First-principles data

At the r²SCAN+rVV10 level, In3Se2 (R-3m) shows a spin polarisation of the current, negative for the minority spin of 0.00 %, a root-mean-square Fermi velocity of 5.70 10⁵ m/s, a lowest plasma frequency of any direction of 2.76 eV, a resistivity times mean free path of 30.1 10⁻¹⁶ Ω m², a resistivity times mean free path, along the best axis of 29.1 10⁻¹⁶ Ω m² and a resistivity times mean free path, along the worst axis of 32.4 10⁻¹⁶ Ω m².

At the DFT (r2SCAN) level, Lu3Co11B4 (P6/mmm) (remark: the magnetic order is undecided) shows a largest atomic moment of 1.96 μB, a magnetisation of 0.60 T, a size of the spin polarisation at Fermi level of 55 % and a lead of parallel spins over the best other order of 2 meV per magnetic atom.

According to DFT (r2SCAN), Hf3ZrN2 (Pm) has a resistivity at 300 K of 31.0 μΩ cm.

At the r²SCAN+rVV10 level, Ba3Te2O9 (P63/mmc) shows a shear modulus of 40 GPa and a Young's modulus of 102 GPa.

At the DFT (r2SCAN) level, SrPd2Ag3 (P6/mmm) shows a volume of 20.2 Å³ per atom.

According to Boltzmann equation in r²SCAN+U, Ca6MnAl(BO3)6 (P-1) (remark: without scattering by spins) has a ratio of the best direction's lattice thermal conductivity to the worst's at 300 K by the Boltzmann equation in r2SCAN+U of 1.42, a lattice thermal conductivity in its worst direction at 300 K by the Boltzmann equation in r2SCAN+U of 1.52 W/(m K) and a mean lattice thermal conductivity in r2SCAN+U at 300 K of 1.74 W/(m K).

At the Boltzmann equation in the hybrid HSE06 level, SrGaN (P4/nmm) (temperature: 100) (remark: without scattering by electrons; metallic, and in good metals electrons carry most of the heat; the lattice part leaves out scattering by electrons, so may be too high) shows a mean lattice thermal conductivity at 100 K by the Boltzmann equation in HSE06 of 9.93 W/(m K), a lattice thermal conductivity in its worst direction at 100 K by the Boltzmann equation in HSE06 of 5.91 W/(m K) and a ratio of the best direction's lattice thermal conductivity to the worst's at 100 K by the Boltzmann equation in HSE06 of 2.02.

At the rev-vdW-DF2 level, Tl2HgSe2 (Pbam) shows a calculated band gap of 0.44 eV.

At the DFT (r2SCAN) level, Zn3BeTe4 (P-43m) shows an electronic permittivity by r2SCAN of 7.58.

According to PBEsol+DMFT at 600 K with no U on the anions, MgFeGaO4 (P4122) (double counting: following, bands: pbesol, kelvin: 600, wavelength: 633) has a gap of the paramagnet in DMFT's optics of 2.1 eV, a reflectance at 633 nm by DMFT of 11 %, an absorption coefficient at 633 nm by DMFT of 0.0 per μm, a photon energy at which an insulator's absorption reaches 5 per μm by DMFT of 3.6 eV and a solar absorptance of an insulator's 200 nm film by DMFT of 5 %.

At the DFT (r2SCAN) level, ScRh3 (Pm-3m) shows a bulk modulus of 205 GPa.

According to DFT (r2SCAN), Y3ThBi4 (Cmmm) has an energy of formation of -1.04 eV per atom.

At the DFT (r2SCAN) level, TbTi2Ga4 (I4/mmm) shows a volume of 17.7 Å³ per atom.

At the DFT (r2SCAN) level, sodium orthotitanate (P-1) shows a net moment of 0.00 μB per atom.

At the Boltzmann equation in r²SCAN level, Mg3NiO4 (Pm-3m) shows a share of the lattice thermal conductivity that is tunnelling between modes at 300 K by the Boltzmann equation in r2SCAN of 1.57 % and a mean width of the phonons, as a share of their frequency, in r2SCAN at 300 K of 0.8 %.

At the DFT (r2SCAN) level, Sc2ZrN3 (P-3m1) (spin-orbit: if heavy) shows a resistivity at 300 K of a square wire 8 nm wide in r2SCAN, with any correction for spin-orbit coupling of 31.3 μΩ cm.